DFT results

amorphous Ta2O5 with 4.7 OH/nm², reaction O-H* + MoO2(acac)2 → O-MoO2(acac)* + Hacac (MoO2(acac)2 = bis(acetylacetonato)dioxomolybdenum), 1.27 nm² cell by r2SCAN+rVV10 (remark: one patch of a glass that a learned potential made; the slab has a lower form) → length of the new Mo-O bond in the product 1.79 Å
methylated amorphous SiO2 (a model of SiOCH), with 2.8 Si-CH3 and 1.4 OH per nm², reaction MoF6 → MoF5* + F* (opening one of the surface's Si-O bonds), 1.45 nm² cell by r2SCAN+rVV10 (remark: one patch of a glass that a learned potential made; the slab may have a lower form) → length of the new Mo-O bond in the product 1.85 Å, length of the new F-Si bond in the product 1.59 Å